First-principles data

r2SCAN run on CaO₅TeZn [C2/c], neutral Zn-site vacancy, 32-atom simulation cell, with respect to the elemental phases finished: defect formation energy = 6.8 eV
PBEsol run on Au₄BaSr [P6/mmm], (112̄0) facet, slab thickness = 7.1 Å finished: surface energy = 0.8 J/m2